Calculated properties

| formula | symmetry | system | method | remark | result | measured |
|---|---|---|---|---|---|---|
| Si7C | Pm | at p = 10 GPa | Tersoff (force field) | - | average volume per atom 15.8 A^3/atom | - |
| Pb6Zn4Se4TeS5 | Pm | at the lattice parameters of Pb6Sn4Se4TeS5 | DFT (r2SCAN) | - | harmonic mean of the directional hole effective masses 0.792 m₀ | - |
| GaAl3P3Sb | R3m | - | DFT-PBEsol | - | incompressibility 75 GPa | - |
| iodine(III) chloride (ICl3) | P-1 | at p = 0.5 GPa | DFT (LDA) | - | harmonic mean of the directional hole effective masses 2.114 m₀ | - |
| Ti4WCu3 | P4/mmm | - | EAM (force field) | - | average volume per atom 15.3 A^3/atom | - |
| IrCoNi4Al6 | I4mm | - | PET-OMat-S (machine-learned potential) | - | incompressibility 169 GPa | - |
| hafnium germanate (HfGeO4) | Pmmn | - | DFT (r2SCAN) | - | calculated band gap 1.77 eV | - |
| PbGe3C2 | P3m1 | - | DFT (LDA) | doubtful | near-Fermi-level density of states (DOS, window half-width ≈ 0.2 eV) 0.130 states/eV per atom | - |
| chromous sulfide (CrS) | P63/mmc | - | DFT (LDA) | not the ground state; doubtful: it relaxed to a cell whose proportions differ from the given one's by over 8% | near-Fermi-level density of states (DOS, window half-width ≈ 0.2 eV) 1.252 states/eV per atom; average electron speed at the Fermi level 2.750 10⁵ m/s; largest on-site spin moment 0.000 μB | CrS (C2/c): ordered moment = 3.4 μB (for Cr, 77 K) |
| HgScAu | P-62m | - | PET-OMat-S (machine-learned potential) | - | average volume per atom 20.6 A^3/atom | - |
| Ta12IrRh3 | Fm-3 | - | DFT (r2SCAN) | - | average volume per atom 17.0 A^3/atom | - |
| MgTiPd4 | Cmmm | - | hybrid DFT (HSE06) | - | average volume per atom 15.3 A^3/atom | - |
| Au2Ge | Fm-3m | - | DFT-PBEsol | - | elastic tensor component C44 17.00 GPa; polycrystalline Poisson's ratio ν (Hill average) 0.441; polycrystalline longitudinal elastic wave velocity v_l 3.121 km/s; transverse wave speed c_T in a polycrystalline solid 1.012 km/s; Debye temperature (elastic) 128.4 K | - |
| Au2HfSSe2 | C2/m | - | DFT-PBEsol | doubtful: the gap is so narrow that the bands may be inverted | harmonic mean of the directional hole effective masses 0.424 m₀ | - |
| ZnZr3C2 | P63/mmc | - | DFT-PBEsol | - | formation energy per atom -0.72 eV atom⁻¹ | - |
| InGa4P2N2Sb | Cm | - | DFT (r2SCAN) | - | average volume per atom 18.6 A^3/atom | - |
| BaAgNiAl5 | C2/m | +1.5% strain applied along the [010] axis | DFT (r2SCAN) | - | near-Fermi-level density of states (DOS, window half-width ≈ 0.4 eV) 0.299 states/eV per atom; E_strain 1.431 meV/atom; uniaxial stress (tension positive) 1.591 GPa | - |
| ordered Cs2.5K0.5As | P-6m2 | - | DFT-PBEsol | - | average volume per atom 44.5 A^3/atom | - |
| Sn2P3O10 | Cm | - | DFT-PBEsol | doubtful: the average over energy may be far from the value at the Fermi level itself, and can even change the other way | near-Fermi-level density of states (DOS, window half-width ≈ 0.4 eV) 0.217 states/eV per atom | - |
| Ca4SbSe2Cl | I4/mmm | - | DFT (r2SCAN) | doubtful | harmonic mean of the directional hole effective masses 0.479 m₀ | - |
| PtNi4Zn | Cmmm | ferromagnetic (001) planes stacked antiferromagnetically | DFT (r2SCAN) | - | magnetization M 0.00 μ_B/atom | - |
| Fe2IrAl3 | P4/mmm | - | DFT-PBEsol | - | near-Fermi-level density of states (DOS, window half-width ≈ 0.2 eV) 0.688 states/eV per atom; spin polarization P close to the Fermi level -63.15 %; largest on-site spin moment 0.614 μB | - |
| NiCO5 | P1 | 90-degree spiral spin configuration | DFT (LDA) | - | largest on-site spin moment 0.822 μB; total energy relative to the ferromagnetically initialised calculation -0.209 meV per Ni atom | - |
| ordered Mg0.5Hg0.5Te | C2/c | - | DFT (r2SCAN) | - | harmonic mean of the directional hole effective masses 0.624 m₀; G_Hill 10.65 GPa; polycrystalline Young's modulus (Hill) 26.75 GPa; polycrystalline Poisson's ratio ν (Hill average) 0.256; polycrystalline longitudinal elastic wave velocity v_l 2.320 km/s | - |
| Sn5Ge6C | Pm | - | PET-OMAD-S (machine-learned potential) | - | incompressibility 56 GPa | - |
| NiAg5 | Cmmm | - | DFT (r2SCAN) | - | formation energy per atom 0.14 eV atom⁻¹ | - |
| Ba2CoAuN | P4/mmm | - | PET-OMat-S (machine-learned potential) | - | incompressibility 62 GPa | - |
| LiBaOH | P4/nmm | - | DFT (LDA) | - | harmonic mean of the directional hole effective masses 0.919 m₀ | - |
| triiron boride (Fe3B) | I-42m | +3% isotropic strain within the (001) plane | BLYP | - | magnetization M 1.36 μ_B/atom | - |
| Sn2HgBi2 | I4/mmm | - | OFR2 | - | near-Fermi-level density of states (DOS, window half-width ≈ 0.2 eV) 0.340 states/eV per atom | - |
| MoAsP | Pca21 | +1% isotropic strain within the (001) plane | PET-MAD-S 1.6 (machine-learned potential) | - | E_strain 3.254 meV/atom; average in-plane stress (tensile positive) 3.079 GPa | - |
| NbRh2Fe | P4/mmm | - | hybrid DFT (HSE06) | - | near-Fermi-level density of states (DOS, window half-width ≈ 0.2 eV) 0.477 states/eV per atom; spin polarization P close to the Fermi level -39.30 %; largest on-site spin moment 3.390 μB | - |